Simulation summary

thermal ALD of Ir on Ir(111) from Ir(CH2CHCH2)3, then N2H4, doses: 10 Pa for 2 s then 100 Pa for 10 s, with 5 s purges | a mean-field microkinetic model on r2SCAN+rVV10//rev-vdW-DF2 (worse than guessing on published processes) (remark: this model missed its lab check; the precursor already loosens a ligand as it lands; the model has no sink for the precursor's carbon, so any that stays limits growth; no growth of Ir, with solid C favoured; that may be false, as this functional puts deposition too far uphill) | net Ir growth per cycle at 100 °C 0.047 atoms/nm²